Computed values

the Σ13 (431)[-111] symmetric tilt grain boundary in diamond-cubic C by HSE06 (remark: from thin grains and few k-points, so it can be tenths of an eV off; the cell has a built-in field) -> calculated energy gap 5.36 eV, highest occupied eigenvalue relative to the bulk VBM -0.16 eV, lowest unoccupied level measured from the bulk CBM -0.16 eV
Ge in Fd-3m, in tension along [211], other stresses relaxed by HSE06 on r2SCAN geometries (remark: on a coarse k-mesh that may miss the band edges) -> bandgap at the r2SCAN peak stress 0.00 eV
Si in Fd-3m, cleavage fracture on a (111) plane decorated with C_Si substitutional defects, carbon sheet concentration 1.95/nm², equivalent to 1 in every 4 primitive planar cells, neutral supercell, split at an interlayer distance of 2.36 Å by r²SCAN (remark: on a k-mesh that may miss the band edges) -> calculated Eg (rigid opening δ = 0.25 Å) 0.49 eV, calculated Eg (rigid opening δ = 0.45 Å) 0.51 eV, calculated Eg (rigid opening δ = 0.56 Å) 0.48 eV, calculated Eg (rigid opening δ = 0.65 Å) 0.42 eV, calculated Eg (rigid opening δ = 0.9 Å) 0.24 eV, calculated Eg (rigid opening δ = 1.4 Å) 0.14 eV
InP in F-43m, under (001)[100] shear, all other stress components relaxed by r²SCAN (remark: on a k-mesh that may miss the band edges) -> calculated energy gap Eg at a shearing strain of 0% 1.02 eV, calculated energy gap Eg at a shearing strain of 1.4% 0.97 eV, calculated energy gap Eg at a shearing strain of 3.5% 0.88 eV, calculated energy gap Eg at a shearing strain of 7% 0.70 eV, calculated energy gap Eg at a shearing strain of 10.5% 0.48 eV, calculated energy gap Eg at a shearing strain of 14% 0.24 eV
HfO2 in P21/c, baddeleyite form, lattice parameters a < b < c, monoclinic angle β = 100°, under (011)[-100] shear stress only by r²SCAN (remark: on a coarse k-mesh that may miss the band edges) -> bandgap at the r2SCAN peak stress 4.36 eV
AlN in P63mc, ordered alloy with Y substituting for 1 of 8 Al atoms, wurtzite, charge-neutral Al7YN8 supercell, space group P3m1, (10-10)[-12-10] shear, other stress components relaxed by r²SCAN (remark: on a k-mesh that may miss the band edges) -> calculated E_LUMO − E_HOMO (shear strain = 0%, zero if carrier-doped by the guest) 3.82 eV, calculated E_LUMO − E_HOMO (shear strain = 1.4%, zero if carrier-doped by the guest) 3.81 eV, calculated E_LUMO − E_HOMO (shear strain = 3.5%, zero if carrier-doped by the guest) 3.79 eV, calculated E_LUMO − E_HOMO (shear strain = 7%, zero if carrier-doped by the guest) 3.72 eV, calculated E_LUMO − E_HOMO (shear strain = 10.5%, zero if carrier-doped by the guest) 3.64 eV, calculated E_LUMO − E_HOMO (shear strain = 14%, zero if carrier-doped by the guest) 3.56 eV
GaAs in F-43m, under uniaxial tension along [111], all other stress components relaxed by HSE06 on r2SCAN geometries (remark: on a coarse k-mesh that may miss the band edges) -> bandgap at the r2SCAN peak stress 0.14 eV
Σ25 (430)[001] symmetric tilt grain boundary in rock-salt MgO by PBEsol (remark: from thin grains and few k-points, so it can be tenths of an eV off; the two grains' band edges are offset, which narrows the gap; may depend on the cell's size) -> calculated energy gap 3.46 eV